Simulation summary

CuBiP2S6 (R-3)
functional: r²SCAN+rVV10
density ρ: 3.94 g/cm3
energy relative to competing phases: 17 meV atom⁻¹
cohesive energy (E_coh): 3.58 eV atom⁻¹

Ce2PSe (I41/amd)
functional: r²SCAN
remark: the magnetic order is undecided
largest local moment: 1.01 Bohr magnetons
saturation magnetisation μ_0M_s: 0.24 T
absolute value of the spin polarization at EF: 31 %
energy of the lowest non-ferromagnetic order relative to the ferromagnetic state: 0.0 meV per magnetic atom

Sn2Zn2Ba (P4/nmm), element: Sn
functional: r²SCAN
span of ¹¹⁹Sn chemical isomer shifts among the tin sites: 0.45 mm/s
¹¹⁹Sn quadrupole splitting: 1.68 mm/s

HfBeTe (Cmcm)
functional: optB86b-vdW
density ρ: 8.79 g/cm3
energy relative to competing phases: -45 meV atom⁻¹
total density of states (TDOS) at EF: 0.23 per eV per atom